First-principles data

When Si3N (P6322) is calculated with TM, the average DOS within approximately ±0.2 eV of the Fermi level is 0.429 states/eV per atom.
When TaNbW2Mo8 (P-1) (+2.4% biaxial strain in the (100) plane, other dimensions held) is calculated with r2SCAN meta-GGA, the softest optical mode frequency at q = 0 (negative if unstable) is 112.1 cm-1.